[HISS] H interstitial (H_i) near the interface, o-HfO2(100) on a-Al2O3, site in a-Al2O3 at 0.2 Å from interface no. 1, bound to 1 O in the +1 state and to 2 Al in the -1 state (remark: one site in one model; shallow levels aren't counted; its depth differs with its charge): most stable charge state for EF at the valence band maximum of orthorhombic HfO2 = 1 e, stable charge state with the Fermi level at the CBM of orthorhombic HfO2 = -1 e
[r2SCAN] O vacancy in the interfacial region of orthorhombic HfO2(100) on amorphous SiO2, depth 3.0 Å in o-HfO2 (from interface 2), 4-fold Hf-coordinated site (remark: one site in one model; shallow levels aren't counted; the defect moves or rebonds away from this site; a nearby site is lower; a lower state of another sort isn't counted): most stable charge state for EF at the valence band maximum of orthorhombic HfO2 = 2 e, stable charge state with the Fermi level at the CBM of orthorhombic HfO2 = -2 e